First-principles data

GeO$_8$SiSn$_2$ (space group #82); DFT-PBEsol; conduction-band effective mass 0.20 m_0
SSeSn$_4$Te$_2$ (space group #6); HSE03; computed band gap 0.89 eV
Ag$_2$BCuN$_2$ (space group #139); rSCAN; electronic DOS in a window of about ±0.2 eV centered on the Fermi energy 0.351 states/eV per atom
AlGaO$_3$ (space group #155), in the unit cell of InAlO$_3$; DFT-PBE; bulk elastic modulus 105 GPa
Ag$_2$PSe (space group #166); DFT-PBEsol; D$_{calc}$ 7.399 g cm⁻³; mean distance to the closest neighbouring atom 2.602 angstrom; lattice parameter along the a axis 3.785 angstrom; lattice parameter c 17.67 angstrom; mean distance between the phosphorus site and the 6 closest atoms 2.567 angstrom
rocksalt SbY (space group #225); DFT-PBE; electronic DOS in a window of about ±0.2 eV centered on the Fermi energy 0.145 states/eV per atom; isotropically averaged Drude plasma energy 2.485 eV; ρ$_{0λ}$ averaged over transport directions 57.55 10⁻¹⁶ Ω m²
Ir$_2$Se$_3$ (space group #60), biaxial ε$_∥$ = +3%, (001) plane; DFT-PBEsol; ⟨σ$_∥$⟩ (tension positive) 7.482 GPa
Ba$_2$Ni$_3$O$_7$Y (space group #47); PBE+U; largest on-site spin moment 1.690 Bohr magnetons
Ge$_7$Sn$_5$ (space group #5), biaxial ε$_∥$ = +1.5%, (010) plane; DFT (r2SCAN) (remark: doubtful: the gap is so narrow that the bands may be crossed or inverted); computed E$_g$ (direct) 0.249 eV
Hf2V (space group P-3m1); PET-OMat-S (machine-learned potential); single-crystal elastic constant C44 37.17 GPa
SSe$_3$W$_2$ (space group #31), (001)-plane biaxial strain: -2.25%, cell clamped out of plane; MACE-MPA-0+D3(BJ) (machine-learned potential); elastic strain energy 15.59 meV/atom; ⟨σ$_∥$⟩ (tension positive) -5.717 GPa
O$_9$Pb$_3$Ti$_2$Zr (space group #6), uniaxial [010] strain of -1.5%; hybrid DFT (HSE06); computed E$_g$ (direct) 3.534 eV